| compound | space group | case | theory | remark | result |
|---|---|---|---|---|---|
| orthorhombic Sc₅Sb₄Bi | #71 | neutral scandium vacancy (V_Sc) (site 2 of 3), 30-atom cell | r²SCAN+SOC | - | DOS within ~0.4 eV of E_F 0.293 states/eV per atom |
| cubic VCo₃ | #221 | - | DFT-HSE06 | - | DOS within ~0.2 eV of E_F 0.305 states/eV per atom; average Fermi velocity 4.540 10⁵ m/s |
| rhombohedral Fr₃K₂AgSb₂ | #166 | - | DFT-r2SCAN | - | lattice parameter along the a axis 6.350 Å; unit-cell edge length c 29.78 Å; density 5.262 g cm⁻³; average nearest-neighbor distance 3.374 Å; mean nearest-neighbour (NN) separation for antimony 2.708 Å |
| fcc neptunium dihydride | - | (111)-oriented surface, 8.9 Å film | rVV10 | not the ground state | total magnetic moment per atom 1.32 Bohr magnetons per atom |
| orthorhombic Ir₃Rh₃Al₂ | #47 | - | DFT-PBEsol | - | average volume per atom 13.7 Å³/atom |
| Co2PtCu4 | P1 | - | DFT-PBEsol | - | average volume per atom 11.7 Å³/atom |
| Pt3Sn2 | Pnma | - | DFT-PBEsol | - | formation energy -0.45 eV per atom |
| monoclinic RbTlO | #12 | (110)-oriented surface, 10.6 Å film | DFT-PBEsol | - | surface energy σ 0.28 J/m² |
| WMoCuAl9 | P312 | - | r²SCAN+D3(BJ) | - | DOS within ~0.4 eV of E_F 0.446 states/eV per atom |
| ScGe2TaO8 | I-4m2 | N substituting for O (site 1 of 2), 1 in 32 | MACE-MPA-0 (machine-learned potential) | - | substitution energy E_sub 4.35 eV |
| AsS | P212121 | P substituting for S (site 1 of 2), 1 in 16 | DFT (LDA) | doubtful: it includes the strain energy of another functional's geometry | substitution energy E_sub 1.65 eV |
| monoclinic Ca₂MnBr₆ | #12 | sheet, 1 layer | DFT (LDA) | - | directional harmonic mean hole mass ⟨1/m_h*⟩⁻¹ 1.219 m_e; largest on-site spin moment 4.325 μB |